Calculated properties

When the reaction CCCCC* → CCCC* + C* on Si-terminated CoSi2(111) is calculated with r²SCAN+rVV10//rev-vdW-DF2 (remark: not checked against measurements; the surface itself rearranges), the reaction energy E_rxn, non-interacting separate adsorbates is 0.80 eV. We ran HSE06-D3(BJ)//r²SCAN+rVV10 with a CCSD(T) cluster correction on the etch step (*Si)SiF3 + F(g) → *Si• + SiF4(g) (F• breaking the last Si-Si back bond; once the site has reacted with 2 F2) on Si(100)-(2×1), with one F on each dimer atom (1.18 nm² cell) (remark: not checked against measurements) and found that its reaction energy ΔE = E(separated products) − E(separated reactants) is -4.48 eV. We ran optB88-vdW//r²SCAN+rVV10 on the reaction RuCpEt(CO)2 → Ru(C5H5)Et(CO)* + CO* (RuCpEt(CO)2 = dicarbonyl(cyclopentadienyl)(ethyl)ruthenium) at a full inhibitor layer of bis(dimethylamino)dimethylsilane (bound by SiMe2(NMe2)2 → SiC6H17N2* + ½ H2; 1.9 per nm²) on clean Ru(0001) (1.57 nm² cell) (remark: not checked against measurements; the inhibitors move aside, over an unknown barrier) and found that its reaction energy from the separated reactants to the adsorbed products is -0.64 eV. We ran rev-vdW-DF2 on (C2H5)C5H5(a) → (C2H5)C5H4(a) + H(a) on iridium (211) (EtCpH: 1-ethylcyclopentadiene) (remark: not checked against measurements) and found that its reaction energy E_rxn, non-interacting separate adsorbates is -0.32 eV. When the reaction CH3C(N)CHO* → CH3C(CH)N* + O* on Cu(111) is calculated with rev-vdW-DF2 (remark: not checked against measurements), the reaction energy E_rxn, non-interacting separate adsorbates is 0.99 eV. When SiI(CH3)3* → Si(CH3)3* + I* on Mo(110) is calculated with r²SCAN+rVV10//rev-vdW-DF2 (remark: not checked against measurements), the reaction energy E_rxn, non-interacting separate adsorbates is -2.03 eV. When the reaction Si-H + HF → Si-F + H2 of one molecule with one Si-H bond in amorphous hydrogenated silicon with 10 at.% hydrogen content (simulated as H12Si108) (at one 1.49 Å bond picked for a low transition state, with the attacked Si bonded to H at 1.49, H at 1.49, Si at 2.30 and Si at 2.30 Å, and the leaving H to Si at 1.49 Å, the 1st of 2 such) is calculated with PBE0-D3(BJ) on r²SCAN+rVV10 geometries (remark: the same calculation in r2SCAN+rVV10 missed its lab check on reaction energies; a learned potential made the glass; some cells of the glass have a lower form), the final-state energy relative to the free reactant molecule and pristine glass (by-product in the gas phase, negative if exoergic) is -0.78 eV. We ran rev-vdW-DF2 on the elementary step HN(CH3)2* + * → N(CH3)2* + H* on TaSi2(10-12) with Si termination (remark: not checked against measurements) and found that its reaction energy E_rxn, non-interacting separate adsorbates is -0.46 eV. We ran optB88-vdW//rev-vdW-DF2 on CH2CCHCC* dissociation into CHCCHCC* + H* on ScSi(010) (Sc/Si termination, c < a < b setting) (remark: not checked against measurements) and found that its reaction energy E_rxn, non-interacting separate adsorbates is 0.11 eV. When the elementary step CHCHCHC* → CCHCHC* + H* over the silicon-terminated (021) facet of C49-phase TiSi2 (axis convention a < c < b) is calculated with r²SCAN+rVV10//rev-vdW-DF2 (remark: not checked against measurements), the reaction energy E_rxn, non-interacting separate adsorbates is -0.16 eV. When the reaction Si-O + HF → Si-F + H-O of one molecule with one Si-O bond in low-density a-SiO2 (lowest found in a search over such bonds) is calculated with PBE0-D3(BJ) on r²SCAN+rVV10 geometries (remark: the same calculation in r2SCAN+rVV10 missed its lab check on reaction energies; the glass is a bond-switching model), the energy of reaction from the separated gas molecule and glass, negative when energetically favored is -0.79 eV. When Cl loss from adsorbed SiCl3N(C(CH3)(NCH(CH3)2))(CH(CH3)2) to give SiCl2N(C(CH3)(NCH(CH3)2))(CH(CH3)2)* and Cl* on the Si termination of NiSi2(111) is calculated with r²SCAN+rVV10//rev-vdW-DF2 (remark: not checked against measurements; a lower, chelated state may have been missed), the reaction energy E_rxn, non-interacting separate adsorbates is -1.28 eV. We ran r²SCAN+rVV10//rev-vdW-DF2 on the N2(a) → 2 N(a) step on a RuAl(100) slab with Al termination (remark: not checked against measurements) and found that its reaction energy E_rxn, non-interacting separate adsorbates is -0.35 eV. We ran HSE06-D3(BJ)//r²SCAN+rVV10 on the reaction O-H* + Ru(C6H6)(chd) → O-Ru(C6H6)(chd·H)* (Ru(C6H6)(chd) = (benzene)(1,3-cyclohexadiene)ruthenium) on a-Al2O3 slab with 7.2 surface OH per nm² (1.11 nm² cell) (remark: not checked against measurements; one patch of a glass that a learned potential made; other bonds change too; the slab has a lower form) and found that its reaction energy from the separated reactants to the adsorbed products is -0.83 eV. When the elementary step *Si3H8 + *F → *SiH3SiH2SiH2 + *HF on the Si-terminated (011) surface of IrSi (b < a < c setting) is calculated with r²SCAN+rVV10//rev-vdW-DF2 (remark: not checked against measurements; an adsorbate has partly split), the reaction energy E_rxn, non-interacting separate adsorbates is -0.57 eV. When cleavage of Al(CH3)Cl2* into AlCl2* and CH3* on γ-TiAl(110) terminated by Al is calculated with rev-vdW-DF2 (remark: this method puts whole depositions too far uphill), the reaction energy E_rxn, non-interacting separate adsorbates is 0.34 eV.